Q: What does harmonic transition-state theory on RPBE//rev-vdW-DF2 give for the reaction RuO(MeCp)* → Ru(MeCp)* + O* on Ru(0001)?
A: The log10 of the forward rate constant in s⁻¹ (200 °C) is 10.9, the log10 of the forward rate constant in s⁻¹ (300 °C) is 11.3, the log10 of the forward rate constant in s⁻¹ (400 °C) is 11.5 and the log10 of the backward rate constant in s⁻¹ (300 °C, per site at unit coverages) is 5.5.

Q: What does harmonic transition-state theory on r2SCAN+rVV10//rev-vdW-DF2 give for the reaction NH2* → NH* + H* on Mo(321) (remark: the same calculation in rev-vdW-DF2 missed its lab check on barriers)?
A: The log10 of the forward rate constant in s⁻¹ (200 °C) is 3.0, the log10 of the forward rate constant in s⁻¹ (300 °C) is 4.7, the log10 of the forward rate constant in s⁻¹ (400 °C) is 5.9 and the log10 of the backward rate constant in s⁻¹ (300 °C, per site at unit coverages) is -0.6.

Q: What does harmonic transition-state theory on r2SCAN+rVV10//rev-vdW-DF2 give for AlH(N(CH3)3)* → Al(N(CH3)3)* + H* on Cu(111) (remark: the same calculation in rev-vdW-DF2 missed its lab check on barriers)?
A: The log10 of the forward rate constant in s⁻¹ (200 °C) is 11.2, the log10 of the forward rate constant in s⁻¹ (300 °C) is 11.5, the log10 of the forward rate constant in s⁻¹ (400 °C) is 11.7 and the log10 of the backward rate constant in s⁻¹ (300 °C, per site at unit coverages) is 11.5.

Task: estimate the harmonic transition-state theory on r2SCAN+rVV10//rev-vdW-DF2 result for Rh(CH3C(O)CHC(CH2)O)(acac)* → Rh(acac)* + CH3C(O)CHC(CH2)O* on the Rh(211) surface (acac: acetylacetonate) (remark: the same calculation in rev-vdW-DF2 missed its lab check on barriers; the slab's lower magnetic state isn't used).
Answer: log10 of the forward rate constant in s⁻¹ (200 °C) 2.5, log10 of the forward rate constant in s⁻¹ (300 °C) 4.1, log10 of the forward rate constant in s⁻¹ (400 °C) 5.3 and log10 of the backward rate constant in s⁻¹ (300 °C, per site at unit coverages) 3.1

Task: estimate the harmonic transition-state theory on RPBE//rev-vdW-DF2 result for the reaction Mo(NH)Cl* + H* → Mo(NH)* + HCl* on Mo/N-terminated β-Mo2N(001) (remark: the program warned about an electronic state; probably too high; only an estimate, as no saddle converged).
Answer: log10 of the forward rate constant in s⁻¹ (200 °C, per site at unit coverages) -16.7, log10 of the forward rate constant in s⁻¹ (300 °C, per site at unit coverages) -11.2, log10 of the forward rate constant in s⁻¹ (400 °C, per site at unit coverages) -7.4 and log10 of the backward rate constant in s⁻¹ (300 °C, per site at unit coverages) 11.5

Q: What does harmonic transition-state theory on RPBE//rev-vdW-DF2 give for F loss from SiF3I* to give SiF2I* and F* on Si-terminated C49-TiSi2(021) (a axis shortest, b axis longest) (remark: the path may rise further; only an estimate, as no saddle converged; the reactant is unbound in this method, so this means little)?
A: The log10 of the forward rate constant in s⁻¹ (200 °C) is 6.4, the log10 of the forward rate constant in s⁻¹ (300 °C) is 7.4 and the log10 of the forward rate constant in s⁻¹ (400 °C) is 8.1.

Q: What does harmonic transition-state theory on RPBE//rev-vdW-DF2 give for surface decomposition of CH3NH2* to CH2NH2* + H* on the Si termination of tetragonal-phase MoSi2(112) (remark: the barrier may be too low, as DFT didn't follow the whole path)?
A: The log10 of the forward rate constant in s⁻¹ (200 °C) is -3.0, the log10 of the forward rate constant in s⁻¹ (300 °C) is -0.1, the log10 of the forward rate constant in s⁻¹ (400 °C) is 1.9, the log10 of the backward rate constant in s⁻¹ (300 °C, per site at unit coverages) is 0.8 and the log10 of the reaction probability per collision from the gas (300 °C) is -11.1.

Q: What does harmonic transition-state theory on RPBE//rev-vdW-DF2 give for the surface reaction CH2CCCHCH2CHC_ads → CCHCH2CHC_ads + CH2C_ads over Ir(111)?
A: The log10 of the forward rate constant in s⁻¹ (200 °C) is 5.3, the log10 of the forward rate constant in s⁻¹ (300 °C) is 6.7, the log10 of the forward rate constant in s⁻¹ (400 °C) is 7.7 and the log10 of the backward rate constant in s⁻¹ (300 °C, per site at unit coverages) is -2.5.

Q: What does harmonic transition-state theory on RPBE//rev-vdW-DF2 give for the NH2* ⟶ NH* + H* dissociation on the mixed Ru/Si-terminated (110) facet of RuSi (CsCl type)?
A: The log10 of the forward rate constant in s⁻¹ (200 °C) is 1.6, the log10 of the forward rate constant in s⁻¹ (300 °C) is 3.6, the log10 of the forward rate constant in s⁻¹ (400 °C) is 5.0 and the log10 of the backward rate constant in s⁻¹ (300 °C, per site at unit coverages) is 4.2.